trigonal SnGe₁₀Si [P3m1, no. 156], neutral antisite germanium on the tin sublattice (Ge_Sn), 48-atom cell, from the pure elements by LDA (remark: doubtful: it includes the strain energy of another functional's geometry) -> formation energy -0.13 eV
trigonal Ba₂SeH₂ [P3̄m1, no. 164] by PBEsol -> bulk modulus 34 GPa
tetragonal SrCaBi₆ [P4/mmm, no. 123], substitutional cadmium impurity at the bismuth site (Cd_Bi) (next to 8 Bi and 4 Sr), 1 in 24 by PBEsol (remark: doubtful) -> density of states within about 0.4 eV of the Fermi level 0.505 states/eV per atom
tetragonal Sc₂TiAs₃ [I4/mmm, no. 139], (110) surface, 8.0 Å film by HSE06 -> work function 3.85 eV
rhombohedral KBiSTe [R3m, no. 160], (112̄0) surface, 6.4 Å film by PET-OMAD-S (machine-learned potential) -> surface energy 0.46 J/m2
orthorhombic TaW₅Mo [Fmm2, no. 42] by MACE-MPA-0 (machine-learned potential) -> bulk modulus 344 GPa
hexagonal Ti₆CuTe₂ [P6̄2m, no. 189], (101̄0) surface, 12.2 Å film by r²SCAN+SOC -> work function 3.71 eV
orthorhombic Ta₆NbMo [Cmmm, no. 65], substitutional chromium impurity at the molybdenum site (Cr_Mo), 1 in 4 by HISS -> density of states within about 0.4 eV of the Fermi level 0.917 states/eV per atom